| compound | space group | functional | electron effective mass [m_e] |
|---|---|---|---|
| tetragonal ZnAg2GeTe4 | I-4, tetragonal | r2SCAN | 0.06 |
| SnBiO2Cl | I4mm | LDA (VWN) | 0.29 |
| monoclinic MgCa3PAsI2 | Pm, monoclinic | HSE06 | 0.43 |
| rhombohedral Zn2KBSe3Cl2 | R32, rhombohedral | r2SCAN+D3(BJ)-ATM | 1.36 |